Simulation summary

We ran r²SCAN on electron self-trapping in tetragonal GeSi₃ (space group P4̄m2) (remark: no self-trapped carrier was found) and found that its E_ST is 0.00 eV. When a self-trapped hole polaron in orthorhombic BaCO₃ (space group Pmmn) is calculated with r²SCAN, the E_ST is 0.76 eV, the level energy relative to the VBM (E − E_VBM) is 1.99 eV, the energy cost of the lattice distortion is 1.23 eV and the hopping barrier is 0.21 eV. When a self-trapped hole polaron in tetragonal Na₅Pr₄Si₄O₁₆F (space group I4̄) is calculated with r²SCAN, the E_ST is 1.01 eV, the level energy relative to the VBM (E − E_VBM) is 2.59 eV, the energy cost of the lattice distortion is 1.58 eV and the hopping barrier is 0.07 eV. We ran r²SCAN on a self-trapped electron in Na4PbO4 (space group P-1) (remark: no self-trapped carrier was found) and found that its E_ST is 0.00 eV. When a self-trapped hole polaron in hexagonal Li₂O₂ (space group P6₃/mmc) is calculated with r²SCAN, the E_ST is 0.83 eV, the level energy relative to the VBM (E − E_VBM) is 2.21 eV, the energy cost of the lattice distortion is 1.38 eV and the hopping barrier is 0.18 eV. When a self-trapped hole polaron in tetragonal Ba₂InO₃F (space group P4/nmm) is calculated with r²SCAN, the E_ST is 0.06 eV, the level energy relative to the VBM (E − E_VBM) is 1.05 eV and the energy cost of the lattice distortion is 0.99 eV. We ran r²SCAN on a self-trapped electron in BaZnTe2O7 (space group Ama2) and found that its E_ST is 0.60 eV, its E_c − E_t is 1.97 eV, its energy cost of the lattice distortion is 1.37 eV and its hopping barrier is 0.29 eV. We ran r²SCAN on a self-trapped electron in RbCu2VS4 (space group Ama2) and found that its E_ST is 0.06 eV, its E_c − E_t is 0.26 eV and its energy cost of the lattice distortion is 0.20 eV. When a self-trapped hole polaron in orthorhombic Y₄GeO₈ (space group Pnma) is calculated with r²SCAN, the E_ST is 0.85 eV, the level energy relative to the VBM (E − E_VBM) is 2.49 eV and the energy cost of the lattice distortion is 1.64 eV. We ran r2SCAN+rVV10 on a self-trapped hole polaron in monoclinic C₁₅H₁₀CdO₆ (space group P2/c) and found that its E_ST is 0.13 eV, its level energy relative to the VBM (E − E_VBM) is 0.43 eV, its energy cost of the lattice distortion is 0.30 eV and its hopping barrier is 0.04 eV. When a self-trapped hole in TlNdS2 (space group R-3m) is calculated with r2SCAN+rVV10 (remark: no self-trapped carrier was found), the E_ST is 0.00 eV. We ran r2SCAN+rVV10 on a self-trapped hole polaron in rhombohedral NaSmSe₂ (space group R3̄m) (remark: no self-trapped carrier was found) and found that its E_ST is 0.00 eV. We ran r2SCAN+rVV10 on a self-trapped hole polaron in monoclinic BiSb₃Se₆ (space group P2₁/m) (remark: no self-trapped carrier was found) and found that its E_ST is 0.00 eV. When a self-trapped electron in Bi3GaS6 (space group Cmc21) is calculated with r2SCAN+rVV10 (remark: no self-trapped carrier was found), the E_ST is 0.00 eV. We ran r²SCAN on a self-trapped hole in TeSeO4 (space group Cc) and found that its E_ST is 0.54 eV, its level energy relative to the VBM (E − E_VBM) is 1.41 eV and its energy cost of the lattice distortion is 0.87 eV. We ran r²SCAN on electron self-trapping in rhombohedral Ba₃SrZn₂W₂O₁₂ (space group R3m) and found that its E_ST is 0.46 eV, its E_c − E_t is 1.37 eV and its energy cost of the lattice distortion is 0.91 eV. We ran r²SCAN on a self-trapped hole polaron in orthorhombic SrZrF₆ (space group Cmme) and found that its E_ST is 1.87 eV, its level energy relative to the VBM (E − E_VBM) is 4.91 eV and its energy cost of the lattice distortion is 3.04 eV. When a self-trapped electron in SrY2O4 (space group Fd-3m) is calculated with r²SCAN (remark: no self-trapped carrier was found), the E_ST is 0.00 eV. We ran r²SCAN on electron self-trapping in tetragonal AgCuHgSiS₄ (space group I4̄) (remark: no self-trapped carrier was found) and found that its E_ST is 0.00 eV. We ran r²SCAN on electron self-trapping in triclinic KLi₄NbO₅ (space group P1̄) and found that its E_ST is 0.87 eV, its E_c − E_t is 1.99 eV and its energy cost of the lattice distortion is 1.12 eV. We ran r2SCAN+rVV10 on a self-trapped hole polaron in monoclinic CuCdAlTe₃ (space group Cm) (remark: no self-trapped carrier was found) and found that its E_ST is 0.00 eV. When a self-trapped hole polaron in tetragonal MgCdTe₂ (space group P4̄m2) is calculated with r2SCAN+rVV10 (remark: no self-trapped carrier was found), the E_ST is 0.00 eV. When a self-trapped hole polaron in tetragonal Ag₂CdSiSe₄ (space group I4̄2m) is calculated with r2SCAN+rVV10 (remark: no self-trapped carrier was found), the E_ST is 0.00 eV. We ran r²SCAN on a self-trapped hole polaron in cubic TaPtGa (space group F4̄3m) (remark: no self-trapped carrier was found) and found that its E_ST is 0.00 eV.